Simulation summary

At the DFT-r2SCAN level, H added to a threefold-coordinated Si atom (bonded to three C) near the 4H-SiC(1$\bar{1}$00)–SiO$_2$ interface (interface 2, depth 0.4 Å on the 4H-SiC side) (remark: one site in one model; this method missed its lab check) shows an equilibrium Si-H bond length, charge state 0 of 1.471 Å, a Si-H stretch harmonic vibrational frequency in the 0 charge state of 2288 cm⁻¹, an anharmonic ν(Si-H), q = 0 of 2224 cm⁻¹, a harmonic Si-D stretch wavenumber at charge state 0 of 1646 cm⁻¹ and a ν$_{anh}$(Si-D), charge 0 of 1613 cm⁻¹.